DFT results

| compound | space group | case | functional | remark | surface energy [J m⁻²] | measured |
|---|---|---|---|---|---|---|
| ordered Ta0.5Nb0.5B | Amm2 | (010) face, 6.5 Å slab | PBEsol | - | 4.3 | - |
| ordered Ta0.5Nb0.5As0.5P0.5 | Imm2 | (010) face, 3.4 Å slab | LDA | doubtful: it includes the strain energy of another functional's geometry | 2.2 | - |
| Sc3Ga2N5 | C2/m | (001) surface, 9.8 Å film | PBEsol | - | 1.9 | - |
| tetragonal YOF | P4/nmm | (100) surface, 7.6 Å film | LDA | doubtful: it includes the strain energy of another functional's geometry | 1.2 | - |
| Sr2MgB2O6 | C2/m | (100) face, 4.0 Å slab | r2SCAN+rVV10 | doubtful: it includes the strain energy of another functional's geometry | 1.3 | - |
| NbW2 | I4/mmm | (001) face, 9.7 Å slab | PBEsol | doubtful: it includes the strain energy of another functional's geometry | 4.6 | - |
| chromium difluoride (CrF2) | P21/c | (010) face, 11.6 Å slab | PET-OMat-S (machine-learned potential) | - | 0.7 | - |
| BPS4 | I-4 | (100) surface, 10.6 Å film | r²SCAN | - | 0.6 | - |
| θ-tantalum mononitride | - | (11-20) face, 10.2 Å slab | rev-vdW-DF2 | doubtful: it includes the strain energy of another functional's geometry | 3.5 | - |
| Ta4InTe4Se4 | F-43m | (001) face, 11.0 Å slab | r²SCAN | - | 0.2 | - |
| WRuO4 | Cmmm | (100) face, 13.5 Å slab | PBE | doubtful: it includes the strain energy of another functional's geometry | 1.2 | - |
| Co2NiSi6 | P-3m1 | (11-20) face, 5.7 Å slab | PBEsol | - | 1.9 | - |
| Sn4Ge3 | C2/m | (001) face, 18.5 Å slab | PBE | - | 0.3 | - |
| copper diselenide (CuSe2) | Pnnm | (010) face, 15.3 Å slab | PET-OMAD-S (machine-learned potential) | - | 0.2 | - |
| VNiSi | F-43m | (110) face, 9.6 Å slab | PBEsol | - | 2.2 | - |
| zinc metastannate (ZnSnO3) | C2/m | (100) face, 19.0 Å slab | PBE+D3 | - | 1.0 | - |
| Mg3NiC4 | Immm | (010) surface, 6.5 Å film | PBEsol | - | 1.4 | - |
| GaAl2 | C2/m | (001) face, 9.4 Å slab | PBE | - | 0.6 | - |
| HfNbO4 | I41/a | (001) face, 10.4 Å slab | CHGNet 0.3.0 (machine-learned potential) | - | 0.5 | - |
| ordered Ta0.5Nb0.5N | Imm2 | (100) face, 4.4 Å slab | PBEsol | - | 3.4 | - |
| MoSiC2 | P63mc | (11-20) surface, 4.6 Å film | LDA | - | 2.1 | - |
| rock salt tantalum monocarbide | - | (001) face, 8.9 Å slab | LDA | doubtful: it includes the strain energy of another functional's geometry | 2.0 | TaC (phase not stated): mean surface energy = 1.29 J/m² (1373 K) |
| tantalum(V) oxide (Ta2O5) | Pmmn | (010) face, 13.1 Å slab | PBE | - | 0.6 | - |
| LuNi4P2 | P42/mnm | (001) face, 7.1 Å slab | PBEsol | - | 2.2 | - |